Calculated properties

| Formula | Symmetry | Method | Result |
|---|---|---|---|
| RbSrInO3 | Cmcm | r2SCAN | me* 0.39 m_0 |
| YAg2Zn4 | I4/mmm | r2SCAN | yttrium electric field gradient (Vzz) 0.86 ×10²¹ V/m²; yttrium electric field gradient (EFG) asymmetry parameter 0.00; silver electric field gradient (Vzz) -4.01 ×10²¹ V/m²; silver electric field gradient (EFG) asymmetry parameter 0.00; zinc electric field gradient (Vzz) -2.15 ×10²¹ V/m²; zinc electric field gradient (EFG) asymmetry parameter 0.81 |
| Y3TiPt12 | P4/mmm | r2SCAN | ⟨V_Bader⟩(Y) 12.1 Å3; ⟨V_Bader⟩(Ti) 8.9 Å3; ⟨V_Bader⟩(Pt) 18.4 Å3 |
| C13H10AgF3N4O3S | P-1 | r2SCAN+rVV10 | formation energy per atom -0.30 eV atom⁻¹ |